LAK on r2SCAN geometries predicts that a Zn atom (bonded to 4 O at 1.90 to 2.07 Å) in amorphous In-Ga-Zn oxide (In:Ga:Zn = 2:1:1) (defect-free, quenched sample 8) (remark: such values missed their lab check; a learned potential made the glass) has a quadrupole coupling C_Q of ⁶⁷Zn of 21.1 MHz. r2SCAN predicts that a Zn atom (bonded to 4 O; 3.65 Å from the defect) at an O vacancy (charge +2; the missing O was bonded to 1 Ga and 2 Zn; nearest metals Ga at 1.9 Å, Zn at 2.6 Å, Zn at 3.0 Å, Ga at 3.0 Å and Zn at 3.6 Å) in amorphous Ga-Zn oxide (Ga:Zn = 1:2) (remark: such values missed their lab check; a learned potential made the glass) has a quadrupole coupling C_Q of ⁶⁷Zn of -17.6 MHz and a field-gradient asymmetry η of 0.36. LAK on r2SCAN geometries predicts that a Zn atom (bonded to 3 O; 3.80 Å from the defect) at an O vacancy holding one H (charge +1; as H on metal; the missing O was bonded to 3 In and 1 Zn; nearest metals In at 2.0 Å, In at 2.1 Å, Zn at 2.5 Å, In at 2.6 Å and Zn at 3.2 Å) in amorphous In-Ga-Zn oxide (In:Ga:Zn = 2:1:3) (remark: such values missed their lab check; a learned potential made the glass) has a quadrupole coupling C_Q of ⁶⁷Zn of 51.3 MHz. LAK on r2SCAN geometries predicts that a Zn atom (neighbours O at 1.86, 1.89 and 1.93 Å; nearest metal Ga at 2.98 Å; 3.65 Å from the defect) at interstitial H (charge +1; as a hydroxyl; nearest metals Zn at 2.2 Å, Zn at 2.4 Å, Ga at 2.4 Å, In at 2.7 Å and Zn at 2.8 Å) in amorphous phase of In-Ga-Zn-O with 1:3:6 cation stoichiometry (remark: such values missed their lab check; a learned potential made the glass) has a quadrupole coupling C_Q of ⁶⁷Zn of 53.4 MHz and a field-gradient asymmetry η of 0.26. LAK on r2SCAN geometries gives a Zn atom (bonded to 4 O; 3.87 Å from the defect) (the lower in coupling of 2 such) at interstitial H (charge +1; as a hydroxyl; nearest metals Zn at 2.4 Å, Zn at 2.4 Å, Zn at 2.6 Å, Zn at 2.6 Å and In at 2.7 Å) in amorphous oxide of In and Zn in the atomic ratio 1:5 (remark: such values missed their lab check; a learned potential made the glass; the sign means little, as η is near 1) a quadrupole coupling C_Q of ⁶⁷Zn of 23.2 MHz. HSE06 on r2SCAN geometries gives a Zn atom (bonded to 4 O; 3.87 Å from the defect) at an O vacancy holding two H (charge +2; as one H on metal and a hydroxyl; the missing O was bonded to 3 In; nearest metals In at 1.9 Å, In at 2.3 Å, In at 2.7 Å, Zn at 3.3 Å and Zn at 3.4 Å) in amorphous oxide of In and Zn in the atomic ratio 1:1 (remark: such values missed their lab check; a learned potential made the glass; includes a lasting rearrangement of the glass) a quadrupole coupling C_Q of ⁶⁷Zn of 16.8 MHz. LAK on r2SCAN geometries predicts that a Zn atom (bonded to 5 O; 3.57 Å from the defect) at an O vacancy (charge +2; the missing O was bonded to 1 In and 3 Zn; nearest metals Zn at 2.4 Å, In at 2.4 Å, Zn at 2.5 Å, Zn at 2.7 Å and Zn at 2.9 Å) in amorphous oxide of In and Zn in the atomic ratio 1:3 (remark: such values missed their lab check; a learned potential made the glass; the sign means little, as η is near 1) has a quadrupole coupling C_Q of ⁶⁷Zn of 18.7 MHz. r2SCAN with semicore states predicts that a Zn atom (bonded to 5 O at 1.96 to 2.25 Å) in amorphous phase of InGaZnO4 (3 K/ps quench) (undefected host, quenched structure no. 6) (remark: such values missed their lab check; a learned potential made the glass) has a quadrupole coupling C_Q of ⁶⁷Zn of 12.0 MHz. LAK on r2SCAN geometries gives a Zn atom (bonded to 5 O at 1.99 to 2.27 Å) (the lower in coupling of 2 such) in amorphous phase of In-Ga-Zn-O with 5:1:6 cation stoichiometry (undefected host, quenched structure no. 6) (remark: such values missed their lab check; a learned potential made the glass) a quadrupole coupling C_Q of ⁶⁷Zn of 13.4 MHz. LAK on r2SCAN geometries gives a Zn atom (bonded to 4 O; 2.66 Å from the defect) at interstitial H (charge -1; as a hydroxyl; nearest metals Ga at 2.3 Å, Zn at 2.4 Å, Zn at 2.6 Å, Zn at 2.7 Å and Zn at 2.9 Å) in amorphous oxide of Ga and Zn in the atomic ratio 1:1 (remark: such values missed their lab check; a learned potential made the glass; metals trap two of the electrons) a quadrupole coupling C_Q of ⁶⁷Zn of 31.6 MHz. r2SCAN gives a Zn atom (bonded to 4 O; 3.43 Å from the defect) at interstitial H (charge +1; as a hydroxyl; nearest metals Zn at 2.4 Å, Ga at 2.5 Å, Zn at 2.6 Å, Ga at 2.6 Å and Zn at 2.8 Å) in amorphous oxide of Ga and Zn in the atomic ratio 1:5 (remark: such values missed their lab check; a learned potential made the glass) a quadrupole coupling C_Q of ⁶⁷Zn of -24.5 MHz and a field-gradient asymmetry η of 0.87. r2SCAN gives a Zn atom (bonded to 4 O; 2.65 Å from the defect) at interstitial H (charge -1; as a hydroxyl; nearest metals Zn at 2.3 Å, Zn at 2.4 Å, Zn at 2.7 Å, In at 2.7 Å and In at 3.0 Å) in amorphous oxide of In and Zn in the atomic ratio 2:1 (remark: such values missed their lab check; a learned potential made the glass; it may ionize in a larger cell; metals trap two of the electrons, and in HSE06 such forms are almost never as stable as charge +1) a quadrupole coupling C_Q of ⁶⁷Zn of 31.2 MHz and a field-gradient asymmetry η of 0.17.